| crystal | space group | system | functional | remark | result |
|---|---|---|---|---|---|
| wurtzite aluminium nitride | P63mc, #186 | complex formed by a Ca atom occupying an Al lattice site and a Sc atom occupying an Al lattice site, charge -1, atom: Ca with 4 N at 2.20 to 2.24 Å, part of the defect | r2SCAN ΔSCF | such values missed their lab check, which had only other elements | Ca 2p core-level shift with respect to Ca_Al in the -1 charge state 0.02 eV; initial-state term of ΔEB(Ca 2p) (reference: Ca on the Al site, defect charge -1) 0.05 eV; core-hole screening contribution to the Ca 2p binding-energy shift with respect to substitutional Ca_Al with charge -1 -0.03 eV |
| monoclinic hafnium dioxide | - | complex formed by a Ca atom occupying a Hf lattice site and a S atom occupying an O lattice site, charge -2, on the O site with 3 Hf at 2.04 to 2.14 Å, atom: Ca with 6 O at 2.20 to 2.43 Å and 1 S at 2.70 Å, part of the defect | PBEsol ΔSCF on r2SCAN geometries | such values missed their lab check, which had only other elements | Ca 2p core-level shift with respect to Ca_Hf in the -2 charge state 0.10 eV |